Calculated properties

Compound & Symmetry & System & Functional & Remark & Result \\
\hline
Al$_7$BN$_8$ & Cm & point defect Zr$_{B}$, an ordered alloy & hybrid DFT (HSE06) & this method missed its lab check on levels & zero phonon line (hole capture at charge 0) 4.08 eV; relaxation energy (hole capture at charge 0) 0.78 eV; mean phonon energy (hole capture at charge 0) 81 meV; lower bound on the Huang Rhys factor (hole capture at charge 0) 9.7; classical barrier to nonradiative capture (hole capture at charge 0) 3.48 eV; emission peak if radiative (hole capture at charge 0) 3.30 eV \\
anatase TiO$_2$ & I4$_1$/amd & point defect Sc$_{Ti}$ & DD-RSH-CAM & this method missed its lab check on levels & zero phonon line (electron capture at charge 0) 3.11 eV; relaxation energy (electron capture at charge 0) 1.64 eV; mean phonon energy (electron capture at charge 0) 59 meV; lower bound on the Huang Rhys factor (electron capture at charge 0) 27.6; classical barrier to nonradiative capture (electron capture at charge 0) 0.33 eV; emission peak if radiative (electron capture at charge 0) 1.46 eV \\
zinc blende GeSi & - & point defect Y$_{Si}$ & hybrid DFT (HSE06) & not converged with the cell's size; a charge may not be stable; not checked against measurements & zero phonon line (electron capture at charge 0) 0.75 eV; relaxation energy (electron capture at charge 0) 0.30 eV; mean phonon energy (electron capture at charge 0) 18 meV; lower bound on the Huang Rhys factor (electron capture at charge 0) 16.8; classical barrier to nonradiative capture (electron capture at charge 0) 0.16 eV; emission peak if radiative (electron capture at charge 0) 0.45 eV \\
hexagonal BN & - & point defect Co$_{B}$ & r2SCAN+rVV10 with HSE06 band edges & this method missed its lab check on levels & zero phonon line (hole capture at charge -1) 2.93 eV; relaxation energy (hole capture at charge -1) 0.45 eV; mean phonon energy (hole capture at charge -1) 110 meV; lower bound on the Huang Rhys factor (hole capture at charge -1) 4.1; classical barrier to nonradiative capture (hole capture at charge -1) 3.39 eV; emission width at 300 K (hole capture at charge -1) 0.53 eV \\
cubic BAs & - & point defect Sb$_{B}$ & hybrid DFT (HSE06) & - & zero phonon line (hole capture at charge +1) 0.99 eV; relaxation energy (hole capture at charge +1) 0.08 eV; mean phonon energy (hole capture at charge +1) 46 meV; lower bound on the Huang Rhys factor (hole capture at charge +1) 1.7; classical barrier to nonradiative capture (hole capture at charge +1) 2.73 eV; emission peak if radiative (hole capture at charge +1) 0.91 eV \\
tetragonal BaTiO$_3$ & - & point defect W$_{Ba}$ & r2SCAN with HSE06 band edges & the perfect host is probably unstable at 0 K; a charge may not be stable & zero phonon line (hole capture at charge +3) 2.34 eV; relaxation energy (hole capture at charge +3) 0.84 eV; mean phonon energy (hole capture at charge +3) 69 meV; classical barrier to nonradiative capture (hole capture at charge +3) 0.67 eV; emission width at 300 K (hole capture at charge +3) 0.61 eV \\
InAl$_7$N$_8$ & Cm & point defect C$_{Al}$, an ordered alloy, on the 4b site with 4 N neighbours at a mean 1.89 Å & hybrid DFT (HSE06) & this method missed its lab check on levels & zero phonon line (hole capture at charge 0) 3.35 eV; relaxation energy (hole capture at charge 0) 0.78 eV; mean phonon energy (hole capture at charge 0) 99 meV; lower bound on the Huang Rhys factor (hole capture at charge 0) 7.9; classical barrier to nonradiative capture (hole capture at charge 0) 2.10 eV; emission peak if radiative (hole capture at charge 0) 2.57 eV \\
ceria (CeO$_2$) & - & point defect Mg$_{Ce}$ & DD-RSH-CAM & - & zero phonon line (electron capture at charge +1) 3.25 eV; relaxation energy (electron capture at charge +1) 1.44 eV; mean phonon energy (electron capture at charge +1) 96 meV; lower bound on the Huang Rhys factor (electron capture at charge +1) 14.9; classical barrier to nonradiative capture (electron capture at charge +1) 0.57 eV; emission peak if radiative (electron capture at charge +1) 1.81 eV \\
HfZrO$_4$ & Cmmm & point defect Sb$_{Zr}$ & r2SCAN with HSE06 band edges & this method missed its lab check on levels & zero phonon line (hole capture at charge -1) 3.04 eV; relaxation energy (hole capture at charge -1) 1.16 eV; mean phonon energy (hole capture at charge -1) 67 meV; lower bound on the Huang Rhys factor (hole capture at charge -1) 17.3; classical barrier to nonradiative capture (hole capture at charge -1) 0.77 eV; emission width at 300 K (hole capture at charge -1) 0.71 eV \\
2H-MoTe$_2$ & - & point defect Sn$_{Te}$ & DD-RSH-CAM & a charge may not be stable & zero phonon line (hole capture at charge -1) 0.67 eV; relaxation energy (hole capture at charge -1) 0.28 eV; mean phonon energy (hole capture at charge -1) 10 meV; lower bound on the Huang Rhys factor (hole capture at charge -1) 27.8; classical barrier to nonradiative capture (hole capture at charge -1) 0.13 eV; emission peak if radiative (hole capture at charge -1) 0.39 eV \\
GaAl$_7$N$_8$ & Cm & point defect Ta$_{Ga}$, an ordered alloy & hybrid DFT (HSE06) & - & zero phonon line (hole capture at charge +1) 3.29 eV; relaxation energy (hole capture at charge +1) 0.79 eV; mean phonon energy (hole capture at charge +1) 87 meV; lower bound on the Huang Rhys factor (hole capture at charge +1) 9.1; classical barrier to nonradiative capture (hole capture at charge +1) 1.98 eV; emission peak if radiative (hole capture at charge +1) 2.50 eV \\
In3AlAs4 & P-43m & Cr on Al's site, an ordered alloy & DD-RSH-CAM & this method missed its lab check on levels & zero phonon line (electron capture at charge 0) 0.78 eV; relaxation energy (electron capture at charge 0) 0.19 eV; mean phonon energy (electron capture at charge 0) 22 meV; lower bound on the Huang Rhys factor (electron capture at charge 0) 8.8; classical barrier to nonradiative capture (electron capture at charge 0) 0.44 eV; emission peak if radiative (electron capture at charge 0) 0.59 eV \\
cubic diamond (C) & - & point defect H$_{C}$ & hybrid DFT (HSE06) & this method missed its lab check on levels & zero phonon line (electron capture at charge 0) 2.93 eV; relaxation energy (electron capture at charge 0) 0.12 eV; mean phonon energy (electron capture at charge 0) 119 meV; lower bound on the Huang Rhys factor (electron capture at charge 0) 1.0; classical barrier to nonradiative capture (electron capture at charge 0) 17.10 eV; emission peak if radiative (electron capture at charge 0) 2.81 eV \\
ferroelectric LiNbO3 & R3c & Al on Li's site & hybrid DFT (HSE06) & - & zero phonon line (hole capture at charge +1) 4.59 eV; relaxation energy (hole capture at charge +1) 0.74 eV; mean phonon energy (hole capture at charge +1) 88 meV; lower bound on the Huang Rhys factor (hole capture at charge +1) 8.4; classical barrier to nonradiative capture (hole capture at charge +1) 5.02 eV; emission peak if radiative (hole capture at charge +1) 3.85 eV \\
zinc blende InP & - & point defect Ag$_{In}$ & DD-RSH-CAM & may be too deep & zero phonon line (electron capture at charge -1) 0.66 eV; relaxation energy (electron capture at charge -1) 0.14 eV; mean phonon energy (electron capture at charge -1) 26 meV; lower bound on the Huang Rhys factor (electron capture at charge -1) 5.4; classical barrier to nonradiative capture (electron capture at charge -1) 0.49 eV; emission peak if radiative (electron capture at charge -1) 0.52 eV \\
3C-SiC & F$\bar{4}$3m & point defect Cr$_{Si}$ & r2SCAN with HSE06 band edges & this method missed its lab check on levels & zero phonon line (electron capture at charge +1) 1.64 eV; relaxation energy (electron capture at charge +1) 0.34 eV; mean phonon energy (electron capture at charge +1) 93 meV; lower bound on the Huang Rhys factor (electron capture at charge +1) 3.7; classical barrier to nonradiative capture (electron capture at charge +1) 1.24 eV; emission width at 300 K (electron capture at charge +1) 0.43 eV \\
polar orthorhombic HfO$_2$ & Pca2$_1$ & point defect Mn$_{Hf}$ & r2SCAN with HSE06 band edges & this method missed its lab check on levels & zero phonon line (electron capture at charge -1) 3.09 eV; relaxation energy (electron capture at charge -1) 1.40 eV; mean phonon energy (electron capture at charge -1) 65 meV; lower bound on the Huang Rhys factor (electron capture at charge -1) 21.5; classical barrier to nonradiative capture (electron capture at charge -1) 0.51 eV; emission width at 300 K (electron capture at charge -1) 0.77 eV \\
CuAu-ordered GaAlAs$_2$ & P$\bar{4}$m2 & point defect Cu$_{Ga}$, an ordered alloy & r2SCAN with HSE06 band edges & this method missed its lab check on levels & zero phonon line (electron capture at charge -1) 0.96 eV; relaxation energy (electron capture at charge -1) 0.12 eV; emission width at 300 K (electron capture at charge -1) 0.19 eV \\
beta-Ga2O3 & C2/m & interstitial Ti & r2SCAN with HSE06 band edges & a lower state may be missing; an unsure finite-size correction & zero phonon line (hole capture at charge +3) 3.07 eV; relaxation energy (hole capture at charge +3) 1.38 eV; mean phonon energy (hole capture at charge +3) 66 meV; classical barrier to nonradiative capture (hole capture at charge +3) 0.52 eV; emission width at 300 K (hole capture at charge +3) 0.77 eV \\
B-Nb2O5 & C2/c & As on O's site, on the 8f site with 2 Nb neighbours at a mean 1.94 Å & r2SCAN with HSE06 band edges & a lower state may be missing; this method missed its lab check on levels & zero phonon line (hole capture at charge -1) 3.03 eV; relaxation energy (hole capture at charge -1) 0.81 eV; mean phonon energy (hole capture at charge -1) 48 meV; classical barrier to nonradiative capture (hole capture at charge -1) 1.53 eV; emission width at 300 K (hole capture at charge -1) 0.54 eV \\
MgAl$_2$O$_4$ spinel & Fd$\bar{3}$m & point defect Li$_{Mg}$ & DD-RSH-CAM & a lower state may be missing; this method missed its lab check on levels & zero phonon line (electron capture at charge 0) 6.66 eV; relaxation energy (electron capture at charge 0) 1.86 eV; mean phonon energy (electron capture at charge 0) 77 meV; lower bound on the Huang Rhys factor (electron capture at charge 0) 24.2; classical barrier to nonradiative capture (electron capture at charge 0) 3.08 eV; emission peak if radiative (electron capture at charge 0) 4.79 eV \\
β-Si$_3$N$_4$ & - & point defect Gd$_{Si}$ & r2SCAN with HSE06 band edges & this method missed its lab check on levels & zero phonon line (electron capture at charge 0) 4.36 eV; relaxation energy (electron capture at charge 0) 1.51 eV; emission width at 300 K (electron capture at charge 0) 0.83 eV \\
YAl3N4 & Cm & interstitial Na, an ordered alloy & DD-RSH-CAM & a lower state may be missing; this method missed its lab check on levels & zero phonon line (hole capture at charge 0) 4.08 eV; relaxation energy (hole capture at charge 0) 1.95 eV; emission peak if radiative (hole capture at charge 0) 2.14 eV; emission width at 300 K (hole capture at charge 0) 0.81 eV \\
monoclinic ZrO2 & P21/c & K on Zr's site & r2SCAN with HSE06 band edges + a polaron self-interaction correction & a charge may not be stable & zero phonon line (electron capture at charge -2) 3.49 eV; relaxation energy (electron capture at charge -2) 1.30 eV; mean phonon energy (electron capture at charge -2) 64 meV; lower bound on the Huang Rhys factor (electron capture at charge -2) 20.3; classical barrier to nonradiative capture (electron capture at charge -2) 0.93 eV; emission width at 300 K (electron capture at charge -2) 0.74 eV \\